Ti2CrAl5 (space group P4/mmm), (113) surface by r²SCAN -> surface energy 1.70 J/m2
HfNbSi2 (space group #55) by r²SCAN -> density 8.03 g/cm³, energy above competing phases 209 meV/atom, cohesive energy 6.12 eV/atom, states at Fermi level 0.39 per eV per atom